DFT results

WC gives MnZn(110) surface (space group Pm-3m) (4.2 Å film) (remark: doubtful: it includes the strain energy of another functional's geometry) a γ_surf of 1.86 J/m².

optB88-vdW predicts that In2AlGaP2As2 (space group Fmm2) has a volume of 24.8 Å³/atom.

r²SCAN gives nitrogen replacing oxygen (N(O)) in cubic potassium tantalate (16.7% N) a total spin magnetic moment of the cell of 1 μ_B and a largest single-site spin moment (m_max) of 0.654 μ_B.

GFN1-xTB (tight binding) gives neutral molybdenum on the selenium site (Mo(Se)) (site 1 of 7) in Nb2Mo2SSe7 (space group P3m1) (36-atom cell) (remark: doubtful: it relaxed to a cell whose proportions differ from the given one's by over 8%) an average DOS within approximately ±0.4 eV of the Fermi level of 0.650 states/eV per atom.

GGA-PBEsol predicts that aluminum replacing tin (Al(Sn)) in Cu2FeSnS4 (CFTS) (space group Fmm2) (1 in 4) has a substitution energy E_sub of -1.63 eV.

r²SCAN predicts that ZrTa4C5(100) surface (space group C2/m) (4.6 Å film) has a computed VBM–CBM gap of 0.00 eV.

LAK predicts that the (110) surface of zinc-blende GaP (space group F-43m) (11.5 Å film) (remark: doubtful: it includes the strain energy of another functional's geometry) has a γ_surf of 0.92 J/m². Experimentally, the (110) surface of GaP (F-43m) has a surface energy of 1.5 J/m² (single crystal, (110) face, indentation bend fracture).

GGA-PBEsol predicts that As2STe2(010) surface (space group Cm) (3.9 Å film) has a mean distance to the closest neighbouring atom of 2.441 angstrom, a slab thickness between the outermost nuclei of 3.063 angstrom and a minimum atomic pair distance r_min of 2.261 angstrom.

CHGNet 0.3.0 (machine-learned potential) gives HfZrO4 (HZO) (space group Pmmn) a volume of 11.5 Å³/atom.

HSE06@PBE gives InGa2N3(010) surface (space group Cm) (15.0 Å film) an electron affinity of 4.36 eV.

PBE+D4 predicts that AlInB4N3P3 (space group Cm) has an average DOS within approximately ±0.4 eV of the Fermi level of 0.127 states/eV per atom.

GGA-PBE gives a neutral nitrogen interstitial (N(i)) in RhIr3O8 (space group P2/m) (24-atom cell, from the pure elements) a formation enthalpy of 3.95 eV.

PBE0@PBE predicts that a 2D sheet of CdI2-type hafnium disulfide (2 layers) has an electron affinity of 4.51 eV.

GGA-PBE predicts that the neutral silicon vacancy (V(Si)) (site 1 of 2) in LaSi2TaO8 (space group I-4m2) (36-atom cell, from the pure elements) (remark: doubtful: it includes the strain energy of another functional's geometry) has a formation enthalpy of 8.99 eV.

LDA predicts that Pb2SSe(110) surface (space group P4mm) (9.2 Å film) has an ionization potential (IP) of 4.59 eV.

LDA predicts that a 2D sheet of LaYTe6 (space group Amm2) (1 layer) has an average DOS within approximately ±0.2 eV of the Fermi level of 0.235 states/eV per atom.

GGA-PBE predicts that Co3Ni2Si10 (space group C2/m) has an average DOS within approximately ±0.4 eV of the Fermi level of 0.210 states/eV per atom.

r²SCAN predicts that Be8SbTe7 (space group Fmm2) (close pair) (remark: doubtful) has an E_int of the pair (< 0 for attraction) of -0.208 eV.

r2SCAN+rVV10 gives WMo2ReSe8 (space group Pmm2) a computed VBM–CBM gap of 0.00 eV.

GGA-PBE gives MgCdZnO3 (space group P3m1) a ΔE_f of -1.63 eV/atom.

r²SCAN predicts that TaW(100) surface (space group Cmmm) (11.1 Å film) has a computed VBM–CBM gap of 0.00 eV.

PBE0@PBE gives CdSnSiGeO7 (space group P1) a computed VBM–CBM gap of 4.90 eV.

PBE+D3(BJ) gives neutral vanadium on the tungsten site in WVS4 (space group Amm2) (under -3% of biaxial strain in the (10-10) plane, 24-atom cell) an average DOS within approximately ±0.4 eV of the Fermi level of 0.427 states/eV per atom, a spin polarisation in the vicinity of the Fermi level of -13.60 %, a total spin magnetic moment of the cell of 2.675 μ_B and a largest single-site spin moment (m_max) of 0.542 μ_B.

GGA-PBE gives V2InB2 (space group Cmmm) an average DOS within approximately ±0.4 eV of the Fermi level of 0.828 states/eV per atom.